Calculated properties

crystal & symmetry & functional & density of states within about 0.4 eV of the Fermi level [states/eV per atom] \\
\hline
TiMo$_{2}$AlC$_{2}$ (titanium molybdenum aluminum carbide) & #194 & DFT-PBEsol & 0.437 \\